Computed values

Ru2TaO6 [P42/mnm] / r2SCAN meta-GGA / ΔE = E(FM) − E(lowest order, noncollinear included) 61 meV per magnetic atom